Computed values

- La5Rh2Ge5 (space group C2/m): r2SCAN ħω_p (intraband, unscreened) 2.30 eV, smallest eigenvalue of the unscreened plasma frequency tensor 1.67 eV, lowest plasmon energy ħω_pl 13.71 eV, solar absorptance αs (opaque) 47 %, visible light transmission (VLT) through a 10 nm film 29 %, spectral extent of optical hyperbolicity 0.00 eV
- Ca2AuGa12 (space group P4/mmm): r2SCAN ħω_p (intraband, unscreened) 4.73 eV, smallest eigenvalue of the unscreened plasma frequency tensor 2.01 eV, lowest plasmon energy ħω_pl 13.67 eV, solar absorptance αs (opaque) 36 %, visible light transmission (VLT) through a 10 nm film 14 %, spectral extent of optical hyperbolicity 0.00 eV
- La6TeSe2S3 (space group C2/m): r2SCAN+rVV10 ħω_p (intraband, unscreened) 3.12 eV, smallest eigenvalue of the unscreened plasma frequency tensor 2.00 eV, lowest plasmon energy ħω_pl 11.42 eV, Q_LSP (−ε′/ε″) at 633 nm 0.88, solar absorptance αs (opaque) 45 %, visible light transmission (VLT) through a 10 nm film 75 %
- CrFeRh (space group I4mm): r2SCAN ħω_p (intraband, unscreened) 1.89 eV, smallest eigenvalue of the unscreened plasma frequency tensor 1.07 eV, Q_LSP (−ε′/ε″) at 633 nm 0.15, solar absorptance αs (opaque) 38 %, visible light transmission (VLT) through a 10 nm film 14 %, spectral extent of optical hyperbolicity 0.00 eV
- CaPtAl4 (space group Cmcm): r2SCAN ħω_p (intraband, unscreened) 5.18 eV, smallest eigenvalue of the unscreened plasma frequency tensor 3.61 eV, lowest plasmon energy ħω_pl 15.29 eV, Q_LSP (−ε′/ε″) at 633 nm 0.24, solar absorptance αs (opaque) 35 %, visible light transmission (VLT) through a 10 nm film 23 %
- La5Ga5Al2 (space group C2/m): r2SCAN ħω_p (intraband, unscreened) 2.86 eV, smallest eigenvalue of the unscreened plasma frequency tensor 2.29 eV, lowest plasmon energy ħω_pl 12.62 eV, Q_LSP (−ε′/ε″) at 633 nm 0.07, solar absorptance αs (opaque) 43 %, visible light transmission (VLT) through a 10 nm film 25 %
- CuTi3S6 (space group R-3): r2SCAN ħω_p (intraband, unscreened) 2.37 eV, smallest eigenvalue of the unscreened plasma frequency tensor 1.46 eV, lowest plasmon energy ħω_pl 20.62 eV, solar absorptance αs (opaque) 62 %, visible light transmission (VLT) through a 10 nm film 42 %, spectral extent of optical hyperbolicity 0.05 eV
- BiSb2 (space group P-3m1): r2SCAN+rVV10 ħω_p (intraband, unscreened) 1.96 eV, lowest plasmon energy ħω_pl 14.94 eV, Q_LSP (−ε′/ε″) at 633 nm 0.18, solar absorptance αs (opaque) 28 %, visible light transmission (VLT) through a 10 nm film 8 %, spectral extent of optical hyperbolicity 0.00 eV